DFT results

| Compound | Space group | System | Method | Remark | ΔE_f [eV] |
|---|---|---|---|---|---|
| In5As2Sb3 | Cm | neutral As vacancy (site 1 of 2), 30-atom cell, from the pure elements | LDA | doubtful: it includes the strain energy of another functional's geometry | 2.4 |